WNb₁₁Ga₃MnO₃₆ (110) surface in No. 1 | r²SCAN (remark: may be polar) | surface energy 0.7 J/m²
MgP₂H₄ in No. 122 | HSE | theoretical least direct gap 4.35 eV | density 0.97 g/cm³
In₂KCsF₆ in No. 11 | r2SCAN+rVV10 | density 4.42 g/cm³ | energy above competing phases 48 meV/atom | cohesive energy 4.00 eV/atom
Si₅O₂₅As₆ in No. 148 | HSE | theoretical least direct gap 5.81 eV
Tl₂SiO₅ in No. 58 | r²SCAN | bulk modulus 87 GPa
Sr₅H₂Si₂O₈ in No. 14 | HSE | formation energy -2.7 eV per atom
VCu₃Te₃Se in No. 160 | r2SCAN+rVV10 | shear modulus 23 GPa | Young's modulus 58 GPa
Na₁₂Nb₄O₁₇ in No. 1 | r²SCAN | magnetic moment 0.0 μB per atom